Computed values

## Zr₂TiSnS₈ (C2/m), C2/m order with 33% unlike pairs
DFT-HSE06 results
remark: doubtful: it includes the strain energy of another functional's geometry
energy relative to the C2/m ordering with 67% unlike pairs: -21.02 meV/atom